GGA-PBE predicts that the (001) surface of HfTiSi4 [P2/c] (4.2 Å film) (remark: doubtful) has a density of states N(E) averaged over approximately E<sub>F</sub> ± 0.2 eV of 0.417 states/eV per atom.

GGA-PBEsol gives In3 Sn1(010) surface [Cm] (thickness t = 11.0 Å) (remark: doubtful) a density of states N(E) averaged over approximately E<sub>F</sub> ± 0.2 eV of 0.247 states/eV per atom.

optB88-vdW predicts that Ga4 Ti2 Y1 [I4/mmm] has a density of states N(E) averaged over approximately E<sub>F</sub> ± 0.2 eV of 0.724 states/eV per atom.

r²SCAN predicts that Au1 Tl2(101) surface [I4/mcm] (thickness t = 4.4 Å) has a density of states N(E) averaged over approximately E<sub>F</sub> ± 0.2 eV of 0.457 states/eV per atom.

GGA-PBEsol predicts that the (0001) surface of Cu3Sn [P63/mmc] (8.5 Å film) has a density of states N(E) averaged over approximately E<sub>F</sub> ± 0.2 eV of 0.283 states/eV per atom.

r²SCAN predicts that Nb<sub>2</sub>AlC MAX phase [P6<sub>3</sub>/mmc] has a density of states N(E) averaged over approximately E<sub>F</sub> ± 0.2 eV of 0.379 states/eV per atom.

AM05 gives Si4 Ti1 V1(110) surface [F222] (thickness t = 8.1 Å) a density of states N(E) averaged over approximately E<sub>F</sub> ± 0.2 eV of 0.637 states/eV per atom.

r2SCAN+D3(BJ)+SOC gives the (110) surface of B2 RuAl [Pm-3m] (4.2 Å film) a density of states N(E) averaged over approximately E<sub>F</sub> ± 0.2 eV of 1.355 states/eV per atom.

r²SCAN gives Pb2 Pd1(101) surface [I4/mcm] (thickness t = 11.1 Å) a density of states N(E) averaged over approximately E<sub>F</sub> ± 0.2 eV of 0.444 states/eV per atom.

r²SCAN predicts that the (001) surface of B20 NiSi [P213] (11.2 Å film) has a density of states N(E) averaged over approximately E<sub>F</sub> ± 0.2 eV of 0.316 states/eV per atom.

GGA-PBE predicts that Ag1 Al1 Au1(11-20) surface [R3m] (thickness t = 4.4 Å) has a density of states N(E) averaged over approximately E<sub>F</sub> ± 0.2 eV of 0.524 states/eV per atom.

GGA-PBEsol predicts that rutile vanadium dioxide(100) surface (thickness t = 9.1 Å) has a density of states N(E) averaged over approximately E<sub>F</sub> ± 0.2 eV of 0.421 states/eV per atom, a spin polarization near the Fermi level of 87.98 % and a highest spin magnetic moment among all atomic sites of 0.968 μB.